Calculated properties

At the r2SCAN+rVV10 level, BaZr$_2$SbTe$_5$ (Imm2) shows a width of the energy window where the principal components of Re ε differ in sign of 0.83 eV, a C* of 7, a L* colour parameter of 67, an a* of 2, a CIE 1976 colour parameter b* of -7 and a minimum ħω_p over polarizations of 0.87 eV.
According to r2SCAN+rVV10, Cs2LuAuI6 (Fm-3m) has a formation energy of -1.28 eV atom⁻¹.